How well do first-principles methods describe Ni4N (Pm-3m)?

Lattice constant a: calculated: PBEsol 3.675 Å; r2SCAN 3.691 Å; PBE 3.73 Å | expt.: 3.72 Å (cubic, Fe4N type)